Calculated properties

gaseous Ru(Me-amd)2(CO), name: carbonylbis(N,N'-dimethylacetamidinato)ruthenium
functional: ωB97X-D3(BJ)
θ_max(N–Ru–N): 166 °